compound  symmetry  system  functional  remark  result
CNbSiSn  Pmm2, orthorhombic  -  vdW-DF-cx  -  density of states within about 0.2 eV of the Fermi energy 0.620 states/eV per atom; Fermi-surface average of v$_{F}$ 3.359 10⁵ m/s
BInSb$_{2}$  R3m, rhombohedral  under 3 GPa pressure  LAK  -  density of states within about 0.2 eV of the Fermi energy 0.141 states/eV per atom
CsCl-type NiTi  -  under 9 GPa pressure  DFT (LDA)  -  density of states within about 0.2 eV of the Fermi energy 1.288 states/eV per atom; Fermi-surface average of v$_{F}$ 3.702 10⁵ m/s
CNTaZr  P4/mmm, tetragonal  +0.8% uniaxial strain parallel to [001]  DFT-r2SCAN  -  density of states within about 0.2 eV of the Fermi energy 0.326 states/eV per atom; Fermi-surface average of v$_{F}$ 8.838 10⁵ m/s; ΔE vs. the undeformed cell 1.080 meV/atom; uniaxial stress (+ tensile, − compressive) 4.282 GPa
AgIn  P4/mmm, tetragonal  -  rSCAN  -  density of states within about 0.2 eV of the Fermi energy 0.331 states/eV per atom; Fermi-surface average of v$_{F}$ 12.92 10⁵ m/s
SiTe$_{3}$Zn  R3c, rhombohedral  -  WC  doubtful  density of states within about 0.2 eV of the Fermi energy 0.300 states/eV per atom
NbWCo6  P-6m2  -2.4% biaxial strain in the (0001) plane  DFT-PBE  -  density of states within about 0.2 eV of the Fermi energy 0.925 states/eV per atom
AgHf$_{2}$  I4/mmm, tetragonal  under 3 GPa pressure  DFT-PBE  -  density of states within about 0.2 eV of the Fermi energy 0.407 states/eV per atom; Fermi-surface average of v$_{F}$ 4.791 10⁵ m/s
NbRu$_{3}$Ti$_{2}$  P4/mmm, tetragonal  -  DFT-PBE  -  density of states within about 0.2 eV of the Fermi energy 0.555 states/eV per atom
As$_{2}$BaCuRu  I$\bar{4}$m2, tetragonal  uniaxial strain ∥ [001]: +3%, transverse dimensions constant  DFT-PBE  -  density of states within about 0.2 eV of the Fermi energy 0.766 states/eV per atom; ΔE vs. the undeformed cell 4.804 meV/atom; uniaxial stress (+ tensile, − compressive) 2.289 GPa
C$_{3}$Hf$_{2}$NZr$_{2}$  R3m, rhombohedral  +3% uniaxial strain parallel to [0001]  AM05  -  density of states within about 0.2 eV of the Fermi energy 0.174 states/eV per atom
AsTi  Fm$\bar{3}$m, cubic  -  DFT-PBE  -  density of states within about 0.2 eV of the Fermi energy 0.754 states/eV per atom; Fermi-surface average of v$_{F}$ 4.459 10⁵ m/s
ordered SnS$_{1.5}$Se$_{0.5}$  P3m1, trigonal  -  DFT-r2SCAN  -  density of states within about 0.2 eV of the Fermi energy 0.305 states/eV per atom
MoS$_{4}$Sn  P2/m, monoclinic  -  rev-vdW-DF2  -  density of states within about 0.2 eV of the Fermi energy 0.392 states/eV per atom
NbS$_{4}$W  P$\bar{6}$m2, hexagonal  -0.5% equibiaxial strain in (0001)  GFN1-xTB (tight binding)  -  density of states within about 0.2 eV of the Fermi energy 0.727 states/eV per atom; ΔE vs. the undeformed cell 0.389 meV/atom; half-trace of the in-plane stress tensor (compression negative) -0.967 GPa
TaWMo2  P2/m  -1% biaxial strain in the (001) plane  DFT-PBE  -  density of states within about 0.2 eV of the Fermi energy 0.419 states/eV per atom; Fermi-surface average of v$_{F}$ 7.364 10⁵ m/s; ΔE vs. the undeformed cell 4.604 meV/atom; half-trace of the in-plane stress tensor (compression negative) -4.402 GPa
TaW3Mo3  Cm  +0.5% biaxial strain in the (001) plane  DFT-PBE  -  density of states within about 0.2 eV of the Fermi energy 0.448 states/eV per atom; ΔE vs. the undeformed cell 1.006 meV/atom; half-trace of the in-plane stress tensor (compression negative) 2.263 GPa
B2 RuZr  Pm$\bar{3}$m, cubic  -  LDA+SOC  -  density of states within about 0.2 eV of the Fermi energy 0.308 states/eV per atom; Fermi-surface average of v$_{F}$ 6.263 10⁵ m/s
Ba$_{2}$O$_{6}$RuTa  Fm$\bar{3}$m, cubic  -  optB88-vdW  -  density of states within about 0.2 eV of the Fermi energy 0.372 states/eV per atom; spin polarisation of the electronic states near the Fermi level -79.87 %; maximum spin magnetic moment on a single atom 0.709 μB
Ge$_{2}$IrNi$_{3}$Si$_{2}$  Pm, monoclinic  +3% equibiaxial strain in (100)  DFT-PBE  -  density of states within about 0.2 eV of the Fermi energy 0.360 states/eV per atom; ΔE vs. the undeformed cell 14.64 meV/atom; half-trace of the in-plane stress tensor (compression negative) 5.625 GPa
α′-Ag$_{3}$In  -  under 20 GPa pressure  SCAN  doubtful  density of states within about 0.2 eV of the Fermi energy 0.243 states/eV per atom
W2GeSi3  Cm  -  AM05  -  density of states within about 0.2 eV of the Fermi energy 0.118 states/eV per atom
WMoC  I-4m2  -1.6% uniaxial strain along [110]  DFT-PBEsol  -  density of states within about 0.2 eV of the Fermi energy 0.412 states/eV per atom; ΔE vs. the undeformed cell 4.629 meV/atom; uniaxial stress (+ tensile, − compressive) -7.566 GPa
CoNiO$_{2}$  R$\bar{3}$m, rhombohedral  +2.4% (11$\bar{2}$0) biaxial strain, out-of-plane dimension fixed  DFT-PBE  -  density of states within about 0.2 eV of the Fermi energy 0.693 states/eV per atom; Fermi-surface average of v$_{F}$ 1.191 10⁵ m/s; spin polarisation of the electronic states near the Fermi level -99.85 %; maximum spin magnetic moment on a single atom 2.403 μB; half-trace of the in-plane stress tensor (compression negative) 9.500 GPa
ScTa  P4/mmm, tetragonal  -  DFT-PBEsol  -  density of states within about 0.2 eV of the Fermi energy 1.299 states/eV per atom
fluorite-type CoSi$_{2}$  -  under 3 GPa pressure  DFT-PBE  -  density of states within about 0.2 eV of the Fermi energy 0.333 states/eV per atom; Fermi-surface average of v$_{F}$ 7.631 10⁵ m/s
beta-BMn  -  +1.5% equibiaxial strain in (001)  DFT-PBEsol  -  density of states within about 0.2 eV of the Fermi energy 0.563 states/eV per atom; spin polarisation of the electronic states near the Fermi level 28.03 %; maximum spin magnetic moment on a single atom 1.863 μB; half-trace of the in-plane stress tensor (compression negative) 8.360 GPa
Al$_{2}$BiRuSe$_{6}$  R3, rhombohedral  under 5 GPa pressure  DFT-PBEsol  -  density of states within about 0.2 eV of the Fermi energy 0.446 states/eV per atom
K$_{2}$MoO$_{6}$Os  P4/mmm, tetragonal  -  AM05  -  density of states within about 0.2 eV of the Fermi energy 0.291 states/eV per atom
ordered Zr$_{0.5}$Ti$_{0.5}$Se$_{2}$  P$\bar{4}$m2, tetragonal  under 1.5 GPa pressure  DFT-PBE  doubtful  density of states within about 0.2 eV of the Fermi energy 0.114 states/eV per atom
HfMoN$_{2}$  P$\bar{3}$m1, trigonal  -  DFT-r2SCAN  -  density of states within about 0.2 eV of the Fermi energy 0.301 states/eV per atom
MoSi$_{4}$Ti  Amm2, orthorhombic  -2.4% equibiaxial strain in (100)  DFT-PBEsol  -  density of states within about 0.2 eV of the Fermi energy 0.631 states/eV per atom; ΔE vs. the undeformed cell 2.003 meV/atom; half-trace of the in-plane stress tensor (compression negative) -0.174 GPa